chalcopyrite ZnSiP2 [I-42d, No. 122] was studied in DFT (r2SCAN), where its mass density equals 3.41 g/cm3, its signed distance to the hull of all other phases (positive above) equals -156 meV per atom and its cohesive energy equals 3.63 eV atom⁻¹. Measurements on it find a density of 3.39 g/cm³ (X-ray).